Se substituting for As (Se_As) (next to 4 Ga) in Ga2AlPAs2 (space group P3m1) (on 1 of 8 sublattice sites) was studied in AM05 (remark: doubtful: it includes the strain energy of another functional's geometry), where its substitution energy equals 0.4 eV.

Within SevenNet-0 (machine-learned potential), Sb substituting for Te in CdTe (space group Imm2) (under +1% of biaxial strain in the (110) plane, 1 in 16) is found to have a substitution energy of 0.8 eV.

Al substituting for Si (Al_Si) in Sc4Ir7Si6 (space group Im-3m) (on 1 of 12 sublattice sites) was studied in PET-OMat-S (machine-learned potential), where its substitution energy equals 0.4 eV.

In substituting for Zn in wurtzite ZnTe (space group P63mc) (under +0.8% of biaxial strain in the (0001) plane, 1 in 18) was studied in PET-OMat-S+D3(BJ) (machine-learned potential), where its substitution energy equals 0.6 eV.

Cr substituting for W (Cr_W) in TaWTe4 (space group P-6m2) (on 1 of 4 sublattice sites) was studied in rev-vdW-DF2 (remark: doubtful), where its substitution energy equals 0.1 eV.

Within PBE+D3(BJ), Cl substituting for S (site 1 of 3) in Sn2PtS6 (space group P-3m1) (1 in 24) is found to have a substitution energy of 0.8 eV.

Within rev-vdW-DF2, Sb substituting for Zr (Sb_Zr) in WZrSeTe3 (space group P3m1) (on 1 of 4 sublattice sites) is found to have a substitution energy of 3.4 eV.

Within r2SCAN, Ge substituting for P (Ge_P) in Y2PCl3 (space group P4/mmm) (on 1 of 4 sublattice sites) is found to have a substitution energy of 1.6 eV.

Within PET-OMAD-S (machine-learned potential), Hf substituting for Zr in ZrTi3Si4 (space group Pm) (1 in 4) is found to have a substitution energy of 0.2 eV.

Within PET-OMat-S (machine-learned potential), Al substituting for Si (Al_Si) (next to 4 Si) in SnSi3 (space group R3m) (on 1 of 21 sublattice sites) is found to have a substitution energy of 0.0 eV.

Within PBEsol+D3, Ge substituting for Sb (Ge_Sb) (next to 4 Ga) in In3Ga3As4Sb2 (space group P3m1) (on 1 of 6 sublattice sites) (remark: doubtful: it includes the strain energy of another functional's geometry) is found to have a substitution energy of 0.4 eV.

Mg substituting for Zn (Mg_Zn) in zinc aluminate spinel (on 1 of 4 sublattice sites) was studied in PBE+D3 (remark: doubtful: it includes the strain energy of another functional's geometry), where its substitution energy equals -2.4 eV.

Within r2SCAN, F substituting for O (F_O) (site 3 of 10) in YScSiO5 (space group C2) (on 1 of 20 sublattice sites) is found to have a substitution energy of 2.2 eV.

O substituting for N (O_N) in tungsten mononitride (space group P63mc) (on 1 of 18 sublattice sites) was studied in PBEsol, where its substitution energy equals -1.7 eV.

Bi substituting for Se (Bi_Se) (site 2 of 3) in Nb2W2S5Se3 (space group P3m1) (on 1 of 9 sublattice sites) was studied in PET-OMAD-S (machine-learned potential) (remark: doubtful: it includes the strain energy of another functional's geometry), where its substitution energy equals 1.4 eV.

Pb substituting for Al (Pb_Al) (next to 1 Ag and 4 Al) in La2AuAgAl6 (space group Cmm2) (on 1 of 18 sublattice sites) was studied in PET-OMAD-S (machine-learned potential), where its substitution energy equals 0.4 eV.

Within PET-OMat-S (machine-learned potential), Bi substituting for Ge (site 2 of 4) in Ge4Si (space group C2/m) (1 in 24) is found to have a substitution energy of 1.1 eV.

Within rVV10, Al substituting for Zn (Al_Zn) (site 2 of 2) in MgHg3Zn2O6 (space group P3m1) (on 1 of 6 sublattice sites) is found to have a substitution energy of -4.2 eV.

Within PBE, Bi substituting for Sn (Bi_Sn) (site 1 of 3) in Sn3SiGe4 (space group Cm) (on 1 of 12 sublattice sites) is found to have a substitution energy of 0.5 eV.

As substituting for Te in PtMoSe3Te (space group P3m1) (1 in 4) was studied in r²SCAN+rVV10 (remark: doubtful: it includes the strain energy of another functional's geometry), where its substitution energy equals 0.4 eV.

As substituting for Te (As_Te) in tetradymite-type Sb2SeTe2 (on 1 of 14 sublattice sites) was studied in PET-OMat-S (machine-learned potential) (remark: doubtful: it includes the strain energy of another functional's geometry), where its substitution energy equals 0.5 eV.

Ge substituting for As (next to 4 Ga) in Ga5AlP3As3 (space group P1) (1 in 9) was studied in PBEsol, where its substitution energy equals 1.3 eV.

Within r²SCAN+D3(BJ), N substituting for Se (N_Se) in BiSb3SeTe5 (space group R3m) (on 1 of 4 sublattice sites) is found to have a substitution energy of 2.6 eV.

Within PET-MAD-S 1.6 (machine-learned potential), Pb substituting for Al (Pb_Al) (site 2 of 4) in YGaAl4N6 (space group Cm) (on 1 of 8 sublattice sites) is found to have a substitution energy of 4.9 eV.